{"formula": "2H-molybdenum(IV) selenide", "sg": "P6₃/mmc", "case": "K dopant on a Mo site", "xc": "r²SCAN+rVV10", "potassium Bader net charge at a total defect charge of +1 [e]": 0.67, "potassium Bader net charge at a total defect charge of 0 [e]": 0.65, "potassium Bader net charge at a total defect charge of -1 [e]": 0.63, "potassium Bader net charge at a total defect charge of -2 [e]": 0.62}
{"formula": "rutile germanium(IV) oxide", "sg": "P4₂/mnm", "case": "interstitial K", "xc": "DFT (r2SCAN)", "potassium Bader net charge at a total defect charge of +1 [e]": 0.67}